DFT results

At the HSE06 level, the (11-20) surface of CaCd2As2 in P-3m1 (8.7 Å film) shows a calculated E_g^dir of 1.069 eV. At the GFN1-xTB (tight binding) level, a P substitutional on Ge (PGe) (site 1 of 2) in trigonal Si3CGe2 in P3m1, No. 156 (1 in 8) shows a near-Fermi-level density of states (DOS, window half-width ≈ 0.4 eV) of 0.159 states/eV per atom. At the PBE+D3(BJ) level, a Ti substitutional on Hf (TiHf) in trigonal TaHfTe4 in P-3m1, No. 164 (1 in 4) shows a near-Fermi-level density of states (DOS, window half-width ≈ 0.4 eV) of 0.484 states/eV per atom. According to PET-MAD-S 1.6 (machine-learned potential), In8AlGaAs10 in Pm has a cell volume per atom of 27.3 Å³/atom. According to PET-OMat-S+D3(BJ) (machine-learned potential), an As substitutional on Se (AsSe) in trigonal WSnS3Se in P3m1, No. 156 (under -1% of biaxial strain in the (0001) plane, 1 in 4) has a substitutional energy of 1.17 eV. At the SevenNet-l3i5 (machine-learned potential) level, tetragonal Zn4TeSe2S in P-42m, No. 111 shows an enthalpy of formation of -0.65 eV atom⁻¹. At the PBE level, the (11-20) hexagonal WSiC2 surface in P6_3mc, No. 186 (7.7 Å film) shows an electron work function of 4.66 eV. At the r2SCAN level, a neutral Br vacancy (VBr) in tetragonal Cs2ClBr in P4/mmm, No. 123 (32-atom cell, from the pure elements) shows an energy of formation of 4.56 eV. According to PBEsol, hexagonal Mo3WC4 in P6_3/mmc, No. 194 has a near-Fermi-level density of states (DOS, window half-width ≈ 0.4 eV) of 0.334 states/eV per atom. At the PBEsol level, the (110) tetragonal CdMgTe2 surface in I-42d, No. 122 (9.1 Å film) shows an ionization potential (IP) of 5.61 eV. At the PBEsol level, the (001) face-centered cubic Pt surface (15.9 Å film) (remark: doubtful: it includes the strain energy of another functional's geometry) shows a γ_surf of 2.29 J m⁻². Measurements on Pt (Fm-3m) find a mean surface energy of 2.28 J/m² (polycrystal). According to PBE, the (010) monoclinic Al3Ga2P3As2 surface in Cm, No. 8 (7.8 Å film) has a calculated bandgap energy of 1.20 eV. At the r2SCAN level, Hf4ZrC4N in Imm2 shows a mean C–neighbor distance (6 nearest neighbors) of 2.312 Å. According to PET-OMat-S (machine-learned potential), rhombohedral Pb2SSe in R-3m, No. 166 has a cell volume per atom of 28.5 Å³/atom. At the PET-OMAD-S (machine-learned potential) level, monoclinic Pd2BaPSb in Cm, No. 8 shows a cell volume per atom of 22.4 Å³/atom. According to vdW-DF-C09, a freestanding sheet of monoclinic Bi2Sb2Se3Te3 in Cm, No. 8 (2 layers) (remark: doubtful) has an electron affinity (EA) of 5.10 eV. According to PW91, Ge2BiSbTe5 in Cm (remark: doubtful: it includes the strain energy of another functional's geometry) has a mixing enthalpy with respect to Cm Ge2Bi2Te5 and Cm Ge2Sb2Te5 of 1.487 meV/atom. At the r2SCAN level, a Mn substitutional on vanadium (Mn_V) in orthorhombic TiVSi2 in Cmmm, No. 65 (1 in 8) shows a near-Fermi-level density of states (DOS, window half-width ≈ 0.4 eV) of 0.631 states/eV per atom, a spin polarisation in the vicinity of the Fermi level of 0.75 %, a total magnetization of the cell of 2.88 μB and a maximum local spin moment of 2.949 μB. At the PBE level, K8Ag2Au2Bi3Sb in Cm shows an enthalpy of formation of -0.41 eV atom⁻¹. According to PBEsol, Sn substituting for Ga in GaAlN2 in Pmc21 (1 in 8) has an a-axis lattice constant of 3.172 Å, a b of 5.487 Å, a lattice parameter c of 5.161 Å, a mean dopant–neighbour distance over the 4 closest atoms of 2.136 Å and a volumetric strain based on volume per atom of 2.922 %. According to PBEsol, a neutral Sn vacancy (VSn) (6-fold site) in rhombohedral Sn4As3 in R-3m, No. 166 (28-atom cell) has a near-Fermi-level density of states (DOS, window half-width ≈ 0.4 eV) of 0.370 states/eV per atom. At the r2SCAN level, a neutral Sn vacancy (VSn) in orthorhombic SnSiO4 in Cmmm, No. 65 (24-atom cell) shows an average nearest-neighbor outward relaxation at the defect site of 0.118 Å and a maximum displacement of a host atom from its unrelaxed position of 0.355 Å. According to PET-OMat-S+D3(BJ) (machine-learned potential), a neutral Se vacancy (VSe) in hexagonal WSe2 in P6_3/mmc, No. 194 (under -4.5% of biaxial strain in the (0001) plane, 24-atom cell, Se-rich) has an energy of formation of 2.75 eV. According to SevenNet-l3i5 (machine-learned potential), tetragonal Zn3Mg2O5 in I-4m2, No. 119 has an enthalpy of formation of -1.90 eV atom⁻¹.